First-principles data

TiHfSc (P-6m2) | PBE | atomic volume: 20.9 Å³/atom
PtK2O2 (Immm) | HSE06 | atomic volume: 17.3 Å³/atom
Be2Y2O5 (Cc) | r²SCAN | atomic volume: 10.2 Å³/atom
RuCeGe (P4/nmm) | r²SCAN | atomic volume: 21.1 Å³/atom